With PET-OMAD-S (machine-learned potential), we obtain for IrPt2Al4 (C2/m, #12) a lowest ω_opt(Γ) (< 0 if imaginary) of 67.53 1/cm.
With GGA-PBEsol, we obtain for FeSn2 (Fddd, #70) a lowest ω_opt(Γ) (< 0 if imaginary) of 58.74 1/cm.
Calculations on Ba3NdZn4 (P4/mmm, #123) with SevenNet-0 (machine-learned potential) yield a lowest ω_opt(Γ) (< 0 if imaginary) of 24.91 1/cm.
Calculations on Al2NbW5 (Cmmm, #65) with PET-MAD-S 1.6 (machine-learned potential) yield a lowest ω_opt(Γ) (< 0 if imaginary) of 32.99 1/cm.
With MACE-MPA-0 (machine-learned potential), we obtain for Fe3Co3Pd4 (P3m1, #156) a lowest ω_opt(Γ) (< 0 if imaginary) of 27.49 1/cm.
Calculations on Cs2KHS2O8 (C2/m, #12) with MACE-MPA-0 (machine-learned potential) yield a lowest ω_opt(Γ) (< 0 if imaginary) of -371.0 1/cm.
Calculations on ThCr2Si2-type BaPd2As2 (I4/mmm) (at 3 GPa) with GGA-PBEsol yield a lowest ω_opt(Γ) (< 0 if imaginary) of 30.47 1/cm.
With MACE-MPA-0 (machine-learned potential), we obtain for V2CrIr9 (P4/mmm, #123) a lowest ω_opt(Γ) (< 0 if imaginary) of 88.28 1/cm.
With GGA-PBEsol, we obtain for HgMn3Se3Te (P3m1, #156) (remark: not the ground state) a lowest ω_opt(Γ) (< 0 if imaginary) of 21.16 1/cm.
With GGA-PBEsol, we obtain for YPtSn (F-43m) a lowest ω_opt(Γ) (< 0 if imaginary) of 111.9 1/cm.
With MACE-MPA-0 (machine-learned potential), we obtain for NbPd3Pt5 (Imm2, #44) a lowest ω_opt(Γ) (< 0 if imaginary) of 88.21 1/cm.
With GGA-PBEsol, we obtain for MgBeZn2Te4 (P3m1, #156) a lowest ω_opt(Γ) (< 0 if imaginary) of 32.13 1/cm, a relative permittivity εr (electronic contribution, averaged over directions) of 7.618 and a zero-frequency electronic refractive index (directional average) of 2.760.
Calculations on GaSc3N3As (P3m1, #156) with PET-MAD-S 1.6 (machine-learned potential) yield a lowest ω_opt(Γ) (< 0 if imaginary) of 42.55 1/cm.
Calculations on Nb3SnC (Cmcm, #63) with PET-MAD-S 1.6 (machine-learned potential) yield a lowest ω_opt(Γ) (< 0 if imaginary) of 100.1 1/cm.
With MACE-MPA-0 (machine-learned potential), we obtain for ordered Au2Te0.5Se2.5 (I4/m, #87) a lowest ω_opt(Γ) (< 0 if imaginary) of 26.25 1/cm.
With CHGNet 0.3.0 (machine-learned potential), we obtain for hcp Ru a lowest ω_opt(Γ) (< 0 if imaginary) of 82.38 1/cm.
With DFT-LDA, we obtain for HfNb2Cu (P4/mmm) a lowest ω_opt(Γ) (< 0 if imaginary) of 79.44 1/cm.
Calculations on In2HfC (P63/mmc) with BEEF-vdW yield a lowest ω_opt(Γ) (< 0 if imaginary) of 30.54 1/cm.
Calculations on Lu3TlC (Pm-3m, #221) with r2SCAN meta-GGA yield a lowest ω_opt(Γ) (< 0 if imaginary) of 78.88 1/cm.
With GGA-PBEsol, we obtain for Fe3Pd4 (C2/m, #12) a lowest ω_opt(Γ) (< 0 if imaginary) of 103.5 1/cm.
With GGA-PBEsol, we obtain for Cd3BeSeTe3 (P3m1, #156) a lowest ω_opt(Γ) (< 0 if imaginary) of 21.44 1/cm.
With PET-MAD-S 1.6 (machine-learned potential), we obtain for Ge5S2SeTe2 (R-3m, #166) a lowest ω_opt(Γ) (< 0 if imaginary) of -135.5 1/cm.
With HSE06 hybrid DFT, we obtain for V3WC4 (P4/mmm, #123) a lowest ω_opt(Γ) (< 0 if imaginary) of 139.7 1/cm.
Calculations on an isolated sheet of SnZrS2Se2 (on the lattice of SnGeS2Se2) with PET-OMat-S (machine-learned potential) yield a lowest ω_opt(Γ) (< 0 if imaginary) of -42.61 1/cm.